DFT results

bare RuAl(110), surface Ru atom (bonded to 6 Al and 4 Ru, and to N of the adsorbate; 0.1 Å above the adsorbate-free surface's top heavy atom) beside reacted Sn(NMe2)4 (split into C6H18N3Sn (on Al and Ru) and C2H6N (on Al and Ru)), coverage 1.00 per nm² by r2SCAN+rVV10 (remark: other products may be lower) → shortest bond length Ru-Al 2.58 Å, longest bond length Ru-Al 2.70 Å, shortest bond length Ru-Ru 2.89 Å, longest bond length Ru-Ru 3.08 Å, bond length Ru-N (to the adsorbate) 2.21 Å